Simulation summary

Calculations on HfTiZr2O8 (P-1) with vdW-DF-cx (remark: doubtful: it includes the strain energy of another functional's geometry) yield a mixing energy relative to HfZrO4 and TiZrO4 in the P21/c structure of 8.034 meV/atom.